α-AgSbS2 (space group C2/c), Eu on Ag's site, site 4e at 0 0.49 0.25, in the growth that favours it most / r2SCAN with HSE06 band edges (remark: further charges may be stable) / defect formation energy at the valence band maximum (q = +1) -0.25 eV / defect formation energy at the valence band maximum (q = 0) 1.47 eV
Ba₃Hf₂O₇ (space group I4/mmm), substitutional Al impurity at the Hf site / r2SCAN with HSE06 band edges (remark: further charges may be stable) / (0/1−) thermodynamic transition level above the valence band edge 1.12 eV / (0/1−) thermodynamic transition level below the conduction band edge 4.06 eV